Task: estimate the r2SCAN+rVV10 result for In3SeBr7 [P3m1].
Answer: E$_{hull}$ 14 meV/atom, cohesive energy per atom 2.86 eV atom⁻¹ and ρ 4.99 g cm⁻³

Q: What does r2SCAN+rVV10 give for K$_3$AgS$_2$ [R-3c, No. 167]?
A: The E$_{hull}$ is 0.0 meV/atom, the cohesive energy per atom is 3.06 eV atom⁻¹ and the ρ is 2.58 g cm⁻³.